Calculated properties

Within r2SCAN ΔSCF on r2SCAN+rVV10 geometries, a surface Al atom (bonded to 5 O; 1.4 Å below the adsorbate-free surface's top heavy atom) beside intact adsorbed WF6 on hydroxylated α-Al2O3(0001) termination with 15.3 μ-OH/nm² (θ = 0.73 nm⁻²) (remark: its lab check passed, but had no case like this; a bond of the surface opens) is found to have an Al 2p3/2 CLS relative to the substrate component of 0.49 eV, an initial-state contribution to the substrate-referenced aluminum 2p3/2 binding-energy shift of 0.30 eV and a final-state component of the Al 2p3/2 CLS (referenced to the substrate line) of 0.19 eV.